Simulation summary

v2-sregTM predicts that NbCo3Al2 in P4/mmm, no. 123 (at p = 10 GPa) has a theoretical band-gap energy of 0.0 eV.
DFT (r2SCAN) predicts that RbAuC2 in P4/mmm, no. 123 has a theoretical band-gap energy of 2.2 eV.
hybrid DFT (HSE06) gives L12 Mn3Ge in Pm-3m, no. 221 (-1.2% uniaxial strain parallel to [001]) a theoretical band-gap energy of 0.0 eV. In experiments on unstrained Mn3Ge (phase not stated), the band gap is 0 eV (a metal, no gap).
hybrid DFT (HSE06) gives β-Ge3N4 in P63/m (at 5 GPa) a V/N of 12 Å³ per atom.